Simulation summary

HSE06 ΔSCF on r²SCAN geometries run on amorphous multicomponent oxide with In, Ga and Zn cations in a mole ratio of 2:1:2, O atom (neighbours Ga at 1.93 Å (which has 4 O), Ga at 1.95 Å (3 O), Zn at 2.01 Å (4 O), In at 2.55 Å (6 O); 3.16 Å from the defect) at interstitial H (charge -1; as H on metal; nearest metals Ga at 1.6 Å, Ga at 1.9 Å, Zn at 3.1 Å, In at 3.1 Å and Ga at 3.4 Å) (remark: not checked against measurements; a learned potential made the glass; usually not the lowest form at this charge; includes a lasting rearrangement of the glass; without the cell's charged background, about 0.2 eV higher per unit of positive charge) finished: O 1s binding energy relative to the average for oxygen in the defect-free film = 0.89 eV
LDA + Kubo-Greenwood on PBEsol geometries run on ScAl₃ (Pm3̄m, No. 221), hafnium atoms randomly occupying scandium lattice sites, mean over directions with stationary atoms, defect-to-lattice-site ratio 12.0:100, or 48% of the scandium positions (remark: the extrapolation to zero broadening is over 20% unsure) finished: ρ_res = 8.3 μΩ·cm, concentration-normalised residual resistivity of the defects = 0.69 μΩ cm per % of sites